Crystal & Symmetry & Method & Net moment [μB/atom] \\
\hline
TcTi2O6 & No. 12 & r2SCAN & 0.0 \\
TiCoYI7 & No. 5 & r²SCAN+U+rVV10 & 0.0 \\